Simulation summary

## VNb₂GeSi₅ [I4mm, No. 107], under 9 GPa pressure
DFT-LDA results
calculated electronic band gap: 0.00 eV

## Li₃Ni₃TeO₈ [R3̄m, No. 166]
DFT (r2SCAN) results
density of states within about 0.4 eV of the Fermi energy: 0.195 states/eV per atom
spin polarization near the Fermi level: 91.99 %
maximum atom-resolved spin moment: 1.428 μ_B

## Ta₄NbW₃C₄ [Pm, No. 6]
r2SCAN+rVV10 results
remark: doubtful: it includes the strain energy of another functional's geometry
formation energy from the elements: -0.46 eV atom⁻¹

## ScInN₂ [P4/mmm, No. 123]
SevenNet-l3i5 (machine-learned potential) results
Hill shear modulus: 96.71 GPa
Hill-averaged Young's modulus: 245.4 GPa
elastic constant C11: 323.6 GPa
elastic constant C12: 106.8 GPa
elastic constant C13: 114.2 GPa
elastic constant C33: 275.6 GPa

## cubic BaSnO₃, (111) in-plane biaxial strain of +2%
DFT (PBEsol) results
remark: doubtful
calculated electronic band gap: 0.46 eV
observed: unstrained BaSnO3 (perovskite, Pm-3m): band gap 3.1 eV

## L12 MnZn₃, FM ordering
DFT (PBEsol) results
density of states within about 0.4 eV of the Fermi energy: 0.552 states/eV per atom
spin polarization near the Fermi level: -27.53 %
maximum atom-resolved spin moment: 2.839 μ_B
observed: MnZn3 (α): ordered moment 2.5 μB (for Mn, neutron diffraction)

## CdSn₂ZnO₄ [P4mm, No. 99], under 3 GPa pressure
rev-vdW-DF2 results
lattice parameter a: 3.955 angstrom
c lattice constant: 15.49 angstrom
crystal density: 6.569 g/cm³
mean NN distance: 2.163 angstrom

## HgBr [I4/mmm, No. 139], fixed HgI cell
hybrid DFT (HSE06) results
calculated electronic band gap: 3.40 eV